Simulation summary

DFT-r2SCAN predicts that CoPd4Pt2Cu (P4/mmm) has a mass density of 13.69 g/cm^3, a signed distance to the hull of all other phases (positive above) of 9 meV atom⁻¹, an energy of cohesion of 4.64 eV/atom and a DOS at EF of 1.00 per eV per atom.
DFT-r2SCAN predicts that Zr5Al2C3 (R-3m) has a mass density of 5.48 g/cm^3, a signed distance to the hull of all other phases (positive above) of 30 meV atom⁻¹, an energy of cohesion of 6.66 eV/atom and a DOS at EF of 0.26 per eV per atom.
r²SCAN+D4 predicts that LiBiO2(OH)2 (C2/c) has a mass density of 5.55 g/cm^3 and a signed distance to the hull of all other phases (positive above) of 21 meV atom⁻¹.
r²SCAN+rVV10 gives Li2Hf3Te7 (R3) a mass density of 6.90 g/cm^3, a signed distance to the hull of all other phases (positive above) of 35 meV atom⁻¹ and an energy of cohesion of 4.40 eV/atom.